DFT results

| compound | space group | case | functional | remark | result |
|---|---|---|---|---|---|
| ordered KLiSe₀.₅Te₀.₅ | P4mm, No. 99 | neutral V_Se center, relative to the pure elements, supercell of 48 atoms | HSE | - | defect formation enthalpy ΔHf 4.70 eV |
| (110) Fe₄Pt₃Ni surface | P4/mmm, No. 123 | 5.6 Å thick film | HSEsol | doubtful: it includes the strain energy of another functional's geometry | E_surf 2.37 J/m² |
| (112̄0) ScHfP₂ surface | R3̄m, No. 166 | 12.9 Å thick film | HSE | - | calculated energy gap 0.00 eV |
| (110) Cs₂ThH₂S₄ surface | P1̄, No. 2 | 6.5 Å thick film | HSE12s | - | E_vac − E_VBM 5.30 eV |